β-Si3N4(0001) surface terminated with 6.0 NH2 and 6.0 NH per nm², band of the antisymmetric N-C stretch of CH3 bonded to N (2 modes per cell) at the reacting site after the step N-H* + Hf(NMe2)4 → N-Hf(NMe2)3* + HNMe2, lateral cell size 1.5 nm² by rev-vdW-DF2 (remark: the product may have lower forms) => mean internuclear distance r of the bonds taking part in the stretch 1.451 Å
monoclinic zirconium dioxide (space group P21/c, No. 14), F interstitial defect paired with Nb substituting for Zr, charge -1, spin 1/2, about C1 symmetry, nucleus: Zr with 7 O at 2.04 to 2.30 Å, 3.8 Å from the atom with the most spin by DD-PBE0 on HSE06 geometries (remark: hardly checked against measurements for such a metal; the isotropic part is numerically unsure by about 3 MHz; the isotropic part lacks core polarization) => ⁹¹Zr isotropic hyperfine coupling constant -7.38 MHz
perovskite BaTiO3:Sr,Zr (1 Sr_Ba + 1 Zr_Ti per 8 f.u.), stress-free crystal modeled by one SQS with R3m symmetry, pseudocubic lattice constants a ≤ b ≤ c by PBEsol (remark: the same calculation in PBEsol on the r2SCAN+rVV10 structure missed its lab check) => electronic dielectric constant along a 5.74, high-frequency relative permittivity ε∞ in the b direction 5.74, optical dielectric constant along the c axis 5.74
ligand exchange Rh(acac)(COD) + SiCl4 → Rh(COD)Cl + SiCl3OC(CH3)(CHC(CH3)(O)) in the gas phase, acac: acetylacetonate, cod: 1,5-cyclooctadiene by ωB97X-D3(BJ) => entropy of the singlet transition state for step 1 of 2 relative to the separated reactants at 298 K and 1 bar -183.5 J/(mol K), zero-point correction to the barrier measured from the separated reactants for step 1 of 2 on the singlet pathway 1.4 kJ mol⁻¹